First-principles data

HfNI [Pmmn] by r²SCAN+rVV10 => volumetric mass density 7.45 g/cc, energy relative to the most stable decomposition products -118 meV per atom, cohesive energy 5.99 eV per atom